DFT results

rearranged form of amorphous InGaZnO4 with OH, recoil ejection of Ga(OH) from the surface, 1.16 nm² cell, 0 K, initial velocity along the outward normal given to the whole Ga(OH) unit, which is anchored by 3 Ga-O bonds and whose Ga sits 2.48 Å below the top atom by r²SCAN (remark: a learned potential made the glass) -> mean length of its Ga-O bonds to the surface (before the kick) 1.87 Å, Ga-O bond length within the group (before the kick) 1.83 Å, O-H bond length within the group (before the kick) 0.97 Å, initial net Bader charge of the group 1.24 e, pre-recoil Bader charge Q_B of the Ga that receives the kick 1.90 e, mean Bader charge on the bonded O neighbors before the kick -1.28 e